Calculated properties

| Formula | Space group | System | Method | Result |
|---|---|---|---|---|
| CsInCl4 | P4_2/nmc | -2.25% equibiaxial strain in (001) | PET-OMat-S (machine-learned potential) | volume 40.1 Å³/atom |
| VSnSe4 | P-3m1 | +2.25% equibiaxial strain in (0001) | LDA | magnetic moment 0.19 μB/atom |